At the r²SCAN on HSE06 geometries level, a defect pair of Si incorporated on the B sublattice and C incorporated on the N sublattice (SiB–CN) in zincblende boron nitride (charge +1, spin 1/2, about C3v symmetry, nucleus: B with 4 N at 1.56 Å, 2.83 Å from the atom with the most spin, mean of 3 alike) (remark: probably depends on the cell's size) shows a ¹¹B nuclear quadrupole coupling eQV_zz/h of 0.06 MHz and a local spin population from Voronoi analysis of -0.003 electrons.